{"compound": "In2Al2PSb3", "space_group": "#160", "method": "r2SCAN", "V/N [Å³ per atom]": 29.8}